Formula; Space group; Case; Method; Remark; Formation energy [eV/atom]
orthorhombic Fe2MnNi5; No. 47; -; DFT (PBE); -; -0.04
orthorhombic ZrPtSi2; No. 26; -; DFT (r2SCAN); doubtful: it includes the strain energy of another functional's geometry; -0.59
LuIn2GaO6; R3; -; DFT (PBE); doubtful; -2.04
orthorhombic RuCoNiSi6; No. 44; -; PW91; doubtful: it includes the strain energy of another functional's geometry; -0.36
tetragonal LiAg2BN2; No. 139; -; PET-OMat-S (machine-learned potential); -; 0.14
tetragonal Zr2AgNi; No. 123; -; DFT (PBE); -; -0.17
Mn3PtZn4; Cmmm; -; SevenNet-l3i5 (machine-learned potential); -; -0.11
BaSnHf2O6; P4/mmm; -; DFT (PBEsol); -; -2.99
hexagonal Na6MnP4; No. 186; -; DFT (PBE); -; -0.32
NaBiO2; P4mm; -; PBE+D3(BJ); -; -1.28
monoclinic AuSbSe2; No. 12; -; MACE-MPA-0 (machine-learned potential); doubtful: it relaxed to a cell whose proportions differ from the given one's by over 8%; -0.07
trigonal PbGe2Se3; No. 164; -; PET-MAD-S 1.6 (machine-learned potential); -; -0.30
tetragonal Gd2GeMoO8; No. 82; -; PBE+U; -; -2.93
cubic Pt3Au; No. 221; -; MACE-MPA-0 (machine-learned potential); -; 0.07
Ag6V2O7; P2/c; -; PBE+U; -; -1.19
monoclinic SnGe3Se4; No. 6; -; DFT (LDA); doubtful: it includes the strain energy of another functional's geometry; -0.24
rhombohedral ScAlO3; No. 161; -; SevenNet-l3i5+D3(BJ) (machine-learned potential); -; -3.33
TiSSe; -; two-dimensional (2D) nanosheet; DFT (PBEsol); -; -1.23
trigonal Si2CGe; No. 156; -; DFT (PBE); -; 0.38
orthorhombic In2Al3P2As3; No. 44; -; revPBE+D3(BJ); -; -0.30
rhombohedral ZnCdGe2O6; No. 146; -; r²SCAN+D3(BJ); doubtful: it includes the strain energy of another functional's geometry; -1.74
Na3Li3Sb2; P3m1; -; revPBE; doubtful: it includes the strain energy of another functional's geometry; -0.47
trigonal Hg4Se3Te; No. 156; -; DFT (r2SCAN); -; -0.22
CoAuAg2; Pmm2; spins ferromagnetic; DFT (PBEsol); -; 0.25